Simulation summary

AlIn₄Sb₅ [I-4m2]
functional: MACE-MPA-0+D3(BJ) (machine-learned potential)
volume per atom: 33.4 Å^3/atom